Simulation summary

BaSi3O7 (P2_1); derived from the study of a defect (r2SCAN, against HSE06's band edges), and from the study of self-trapping (r2SCAN, with the carrier's self-interaction removed); ΔE for replacing h⁺ with H⁺: -1.55 eV
RbGa3O5 (Pbcm), interstitial H atom (H_i); derived from the study of a defect (r2SCAN, against HSE06's band edges), and from the study of self-trapping (r2SCAN, with the carrier's self-interaction removed); ΔE for replacing h⁺ with H⁺: -1.46 eV